1. Si: silicon with 1 B and 2 Sb added, and 2 Si removed, structure 51cfd0: PBEsol energy change from the start -0.34 eV